rev-vdW-DF2 gives a substitutional hafnium impurity on a host site 4.0 Å below the stepped (321) face of molybdenum (remark: this method missed its lab check on pure metals) a substitution energy E_sub (Hf on the Mo site, elemental solid reference states) of -0.45 eV.